First-principles data

* Mg4 O5 Se3 (R3): MS2 (remark: doubtful: it includes the strain energy of another functional's geometry) heat of formation -1.46 eV/atom
* Ca2 S1 Se1 (R3m): TASK calculated min. direct gap 4.173 eV
* rubidium copper hafnium sulfide Rb2Cu2HfS4 (C222), [001] axis strained uniaxially by -1.5%: HSEsol lowest optical-branch frequency at the BZ center (negative for an imaginary mode) 48.90 1/cm
* Ti-Mn-Ga compound TiMnGa2 (P4/mmm): optB88-vdW DOS within ~0.4 eV of E_F 0.665 states/eV per atom, degree of spin polarisation around E_F -4.61 %, largest single-site spin moment (m_max) 2.351 μ_B
* mercury scandium gold silicide HgScAu2Si2 (P-6m2), +4.5% (0001) biaxial strain: WC DOS within ~0.2 eV of E_F 0.307 states/eV per atom
* Ge1 Mg4 Se5 (I4/m): PET-OMAD-S (machine-learned potential) cell volume per atom 20.5 Å³ per atom
* magnesium zinc oxide Mg3ZnO4 (Cmmm), +1.2% (001) biaxial strain: SCAN0 calculated energy band gap 6.32 eV
* S1 Se4 Zn5 (I-4): r2SCAN cell volume per atom 22.1 Å³ per atom
* rutile VO2 (P42/mnm), -0.75% biaxial strain in the (110) plane: HSE06 largest single-site spin moment (m_max) 0.885 μ_B, E_strain 2.413 meV per atom, average in-plane stress (tensile positive) -5.381 GPa
* titanium tungsten boride TiW3B4 (Pmm2): optB88-vdW DOS within ~0.2 eV of E_F 0.348 states/eV per atom
* indium aluminum nitride InAl5N6 (P31m): DD-RSH-CAM calculated min. direct gap 5.008 eV
* H4 Lu2 S2 Sr1 (I4/mmm), uniaxial [100] strain of +1%, laterally clamped: r2SCAN calculated min. direct gap 2.130 eV